Simulation summary

rVV10 gives monoclinic C2H8FN4O4P in Cc (-1.5% uniaxial deformation along [001]) (remark: doubtful: the cell isn't fully relaxed) a computed electronic band gap of 4.88 eV. DFT-HSE06 predicts that orthorhombic perovskite TiBaO3 (remark: doubtful) has a reciprocal of the direction-averaged inverse hole effective mass of 1.201 m0. DFT-r2SCAN gives orthorhombic InSb in Cmcm (at 2 GPa) a cell parameter a of 6.009 Å, a b of 6.197 Å, a cell parameter along the c axis of 17.46 Å, a crystallographic density Dx of 7.249 g/cm³, a mean nearest-neighbor separation of 2.963 Å and a shortest Sb–X distance (X in the first shell) of 2.906 Å. Measurements on InSb (zincblende, F-43m) at ambient pressure find a density of 5.8 g/cm³ (300 K). r2SCAN+D3(BJ) gives C6H6Se4 in P21 a CBM effective mass of 2.07 m0. DFT-HSE06 predicts that tetragonal YAgF4 in P4/mmm has a crystallographic density Dx of 5.211 g/cm³, a mean nearest-neighbor separation of 2.334 Å, a cell parameter a of 3.828 Å, a cell parameter along the c axis of 5.933 Å and a mean distance between the yttrium site and the 8 closest atoms of 2.287 Å. M06-SX gives ZnAs2F12 in P-1 (at 6 GPa) a computed Eg^dir of 7.996 eV. DFT-PBEsol gives tetragonal In8AuAg3 in I4/m a heat of formation of -0.09 eV atom⁻¹. DFT (LDA) predicts that rhombohedral SnGeSeTe in R3m (uniaxial [0001] strain of +3%, laterally clamped) has an E_strain of 3.762 meV atom⁻¹ and a σ_uniaxial (tensile > 0) of 1.473 GPa. r2SCAN+D3(BJ) gives orthorhombic C14H9I in Pnma (at 6 GPa) a maximum distance from H to its first-shell neighbors of 1.081 Å and a volume change of -19.11 %. rev-vdW-DF2 gives monoclinic W3TaS5Se3 in Cm ((100) in-plane biaxial strain of +2%) a mean density of states in a window of roughly ±0.4 eV centred on EF of 0.266 states/eV per atom, an E_strain of 11.24 meV atom⁻¹ and a direction-averaged in-plane stress σip (positive for tension) of 4.660 GPa. DFT (LDA) gives orthorhombic CTe2 in Pbcn (at 2 GPa) a mean atomic volume of 26.0 A^3/atom. DFT-HSE06 gives rhombohedral NiMo2Nb in R-3m a computed electronic band gap of 0.00 eV.